Computed values

Calculations on Pt$_{10}$PbGeP$_{2}$ [I4/mmm, no. 139] with LDA (remark: doubtful: it includes the strain energy of another functional's geometry) yield an alloy formation enthalpy from the P4/mmm parent compounds Pt$_{5}$PbP and Pt$_{5}$GeP of 11.22 meV atom⁻¹.